* ScMoN3 in Pmc21: r2SCANh calculated smallest direct gap 2.375 eV
* orthorhombic BaCu2HfS4 in I222, -2.4% strain applied along the [100] axis: r²SCAN energy relative to the unstrained cell 2.933 meV/atom, uniaxial stress, positive in tension -1.612 GPa